Computed values

Within r²SCAN, Ca3Au2Ga9 (#71) is found to have a volume-specific absorption cross-section σ_abs/V of a small sphere in H₂O (400–700 nm) of 11 μm²/μm³ and a volume-specific absorption cross-section σ_abs/V of a small sphere in H₂O (700–1350 nm) of 3.6 μm²/μm³.
Ca2Pd2Si (Fdd2) was studied in r²SCAN, where its unscreened free-carrier plasma energy ħω_p equals 2.04 eV, its lowest principal unscreened plasma frequency equals 1.25 eV, its energy of the lowest-lying plasmon equals 11.05 eV, its LSPR quality factor −ε′/ε″ (λ = 633 nm) equals 0.35, its αs (opaque sample) equals 43 % and its daylight transmission at 10 nm thickness equals 36 %.
CaMo13P9 (P-6m2) was studied in r²SCAN, where its average Bader volume per Ca atom equals 11.7 Å3, its average Bader volume per Mo atom equals 14.2 Å3 and its average Bader volume per P atom equals 15.6 Å3.
SrMnO2I (#63) was studied in HSE, where its largest sphere-integrated Mn moment magnitude equals 3.25 μB.